Calculated properties

Compound	Space group	System	Functional	Electronic density of states near the Fermi level (within about 0.2 eV) [states/eV per atom]
TaNbPd	P4/nmm	(100) surface, 6.5 Å film	r2SCAN	1.104
ScTiIr	Pnma, orthorhombic	(100) facet, 9.7 Å film	LDA	1.164